trigonal TaCrSiC3 (P3m1, trigonal) by DFT-LDA → DOS near E_F (about ±0.2 eV) 0.481 states/eV per atom, spin polarisation of the electronic states near the Fermi level 38.29 %, largest local spin magnetic moment μ_spin 1.551 Bohr magnetons